Q: What does SevenNet-0 (machine-learned potential) give for copper nickel lead sulfide (Cu2NiPbS4) (I-4) (-0.8% uniaxial deformation along [001])?
A: The mean atomic volume is 20.1 Å³ per atom.

Q: What does PBE give for calcium copper oxide (CaCu2O2) (I41/amd)?
A: The mean atomic volume is 13.6 Å³ per atom.

Q: What does PBEsol give for Ca3PbSe (Pm-3m) (at 1 GPa)?
A: The mean atomic volume is 31.1 Å³ per atom.

Task: estimate the LDA result for Ga2 N1 P1 (P3m1).
Answer: mean atomic volume 14.4 Å³ per atom